Simulation summary

crystal; space group; system; functional; remark; result
monoclinic ZrO2; -; Nb-C pair (Nb_Zr–C_O), charge 0, spin 1/2, on the O site with 4 Zr at a mean 2.21 Å, about C1 symmetry, nucleus: Nb with 6 O at 1.94 to 2.33 Å and 1 C at 2.01 Å, part of the defect, 2.01 Å from the atom with the most spin; DD-PBE0 on HSE06 geometries; "transition-metal guests' couplings missed their lab check; this charge is never the stable one"; "isotropic ⁹³Nb hyperfine coupling a -34.8 MHz; axial ⁹³Nb hyperfine coupling b (A∥ = a + 2b) 5.18 MHz"
MgO; -; Nb on the Mg site (Nb_Mg), charge 0, spin 3/2, about Oh symmetry, nucleus: Nb with 6 O at 2.21 Å, part of the defect and with the most spin; r2SCAN on HSE06 geometries; "transition-metal guests' couplings missed their lab check; much of the isotropic part may be the PAW potential's error; the PAW potential put a test molecule's isotropic part far off; the orbital term is left out, and may be large; in a test radical the isotropic part was over 25% off the all-electron value"; isotropic ⁹³Nb hyperfine coupling a -247 MHz
monoclinic HfO2; P2_1/c, no. 14; vacancy-Nb pair (Va_O–Nb_Hf), charge +2, spin 1/2, on the O site with 3 Hf at a mean 2.08 Å, about C1 symmetry, nucleus: Nb with 6 O at 1.92 to 2.24 Å, part of the defect and with the most spin; PBEsol on HSE06 geometries; "transition-metal guests' couplings missed their lab check; much of the isotropic part may be the PAW potential's error; the PAW potential put a test molecule's isotropic part far off; the orbital term is left out, and may be large"; isotropic ⁹³Nb hyperfine coupling a 192 MHz